DFT results

Within DFT (LDA), CdGeN2 (R3m) (remark: without LO-TO splitting) is found to have a highest Γ-point phonon frequency of 831 cm⁻¹.